crystal	case	functional	length of the breaking O-C bond in the transition state [angstrom]	TS imaginary mode frequency with a frozen slab (absolute value) [cm^-1]	Bader charge on the adsorbate in the transition state (net) [e]	zero-point energy correction to the forward activation energy [eV]
surface reaction HCOOH(ads) → CHOH(ads) + O(ads) on Ir(211) precovered with 1.6 ethylcyclopentadienyl groups per nm²	lateral cell area: 1.82 nm²	rev-vdW-DF2	1.99	377	-0.58	-0.04